Simulation summary

face-centered cubic Co(110), film 8.7 angstroms in thickness | r²SCAN | DOS within ~0.2 eV of EF 0.884 states/eV per atom | spin polarisation near the Fermi level -69.30 % | maximum spin magnetic moment on a single atom 2.073 μB
monoclinic Co₄Fe (space group C2/m) | LDA | DOS within ~0.2 eV of EF 0.963 states/eV per atom | spin polarisation near the Fermi level -69.50 % | maximum spin magnetic moment on a single atom 2.620 μB
Al | PBE+D3(BJ) | DOS within ~0.2 eV of EF 0.398 states/eV per atom | average Fermi velocity 14.26 10⁵ m/s
Cu3Al2, (001) film, about 8 Å thick ({210} on the underlying cubic axes), with Sn for the outermost Al | LDA (VWN) | DOS within ~0.2 eV of EF 0.303 states/eV per atom